Simulation summary

When TlIn2S4 (space group Fd-3m) is calculated with r2SCAN, from the Fermi surface, the mean plasma energy ħω_p is 2.54 eV.